amorphous phase of Na₂Si₂O₅, reaction Na-O + H2O → Na-OH + H-O of one molecule with one Na-O bond, at one 2.2 Å bond picked as typical, with the attacked Na bonded to 6 O, and the leaving O to 1 Si and 3 Na at angles of 93°, 103° and 124° to the bond, with the molecule beside it, before it reacts | r2SCAN+rVV10 (remark: a learned potential made the glass; other bonds change too) | partial charge of the attacked sodium from Bader analysis: 0.87 e | AIM charge on the departing oxygen atom: -1.62 e | atoms-in-molecules (AIM) net charge of the molecule's oxygen: -1.38 e | QTAIM charge of the transferred H atom: 0.64 e